Calculated properties

K₄Np₃ZrS₈ in R-3m, no. 166
functional: r2SCAN+rVV10
volume per atom: 25.7 Å³/atom

Sc₂AlSi in Amm2, no. 38
functional: r²SCAN
R(450 nm): 46 %
R(550 nm): 45 %
R(633 nm): 49 %
R(650 nm): 50 %

Cs₂CaMnBr₆ in P-3m1, no. 164
functional: r2SCAN+U+rVV10
mh (∥ ab): 1.4 m₀
effective mass of holes in the c direction: 39 m₀

Cs₃Sm₂BiTe₆ in C2/m, no. 12
functional: r2SCAN+rVV10
electron effective mass in a direction tilted 7 degrees from the perpendicular to the ab plane: 0.57 m₀
effective electron mass in the b direction: 0.80 m₀
electron effective mass at 7° from the a axis: 0.86 m₀

Ca₂Mg₃Cu₂Ga in Cm, no. 8
functional: r²SCAN
L*: 86
colour parameter a*: 1
CIE 1976 b* coordinate: 3
colour coordinate C* (CIELAB): 3

SrPtAl₂Ge in I4mm, no. 107
functional: r²SCAN
(ρλ)_max (worst transport axis): 25.7 ×10⁻¹⁶ Ω m²

FrTl₂Cl₃ in I4/mmm, no. 139
functional: r2SCAN+rVV10
E_form: -1.49 eV per atom

YSc₂ZrAs₄ in P2/m, no. 10
functional: r²SCAN
Y 4d orbital occupancy per atom: 2.1
Sc 3d orbital occupancy per atom: 1.8
barycentre of the filled part of the Sc 3d band referenced to the Fermi energy: -2.91 eV
Zr 4d orbital occupancy per atom: 2.9
As 4s orbital occupancy per atom: 1.6
barycentre of the filled part of the As 4s band referenced to the Fermi energy: -11.27 eV

TlMgCrF₆ in Ima2, no. 46
functional: r2SCAN+U
thallium electric field gradient (Vzz): 5.40 ×10²¹ V/m²
Tl-site field-gradient asymmetry parameter: 0.12
magnesium electric field gradient (Vzz): -0.72 ×10²¹ V/m²
Mg-site field-gradient asymmetry parameter: 0.07
unsigned quadrupole coupling constant (QCC) of Mg: 3.45 MHz
highest NQR transition frequency for Mg: 1.03 MHz

RbMnTe₂ in I-4m2, no. 119
functional: r2SCAN+rVV10
σ_abs/V for a small spherical nanoparticle in water at λ = 400–700 nm: 5.2 μm²/μm³
σ_abs/V for a small spherical nanoparticle in water at λ = 700–1350 nm: 20 μm²/μm³

KCa₄(BO₃)₃ in Ama2, no. 40
functional: r2SCAN + SOC
Eg (r2SCAN+SOC): 5.42 eV

Hf₄ZnP in I422, no. 97
functional: r²SCAN
interband imaginary permittivity ε″ at 0.5 eV: 80
interband imaginary permittivity ε″ at 0.75 eV: 39
interband imaginary permittivity ε″ at 1 eV: 29
interband imaginary permittivity ε″ at 1.25 eV: 26
interband imaginary permittivity ε″ at 1.5 eV: 19
interband imaginary permittivity ε″ at 2 eV: 14